Calculated properties

When In₂Ga₂PSb₂As (space group P1) is calculated with PET-MAD-S 1.6+D3(BJ) (machine-learned potential), the formation energy is -0.3 eV/atom.
When TaNbS2Se2 (space group C2/m) is calculated with DFT-LDA (remark: doubtful: it includes the strain energy of another functional's geometry), the formation energy is -1.0 eV/atom.
We ran DFT-LDA on YCuAs₂ (space group P4/nmm) (remark: doubtful: it includes the strain energy of another functional's geometry) and found that its formation energy is -0.9 eV/atom.
We ran GGA-PBE on YScTa₂O₈ (space group P1) (remark: doubtful: it includes the strain energy of another functional's geometry) and found that its formation energy is -3.2 eV/atom.